First-principles data

Compound  System  Method  Remark  Transition level above valence band of Al0.25Ga0.75N (+2/+1) [eV]  Transition level above valence band of Al0.25Ga0.75N (+1/0) [eV]
Ga dangling bond (backed by three N) with the Ga replaced by Ge, near the interface of SiO2 on the polar faces of Al0.25Ga0.75N  0.6 Å inside Al0.25Ga0.75N from interface 1, where its (0001) metal face meets SiO2  TASK  one site in one model; includes a wider rearrangement of the stack; the same calculation in HSE06 missed its lab check  0.83  1.33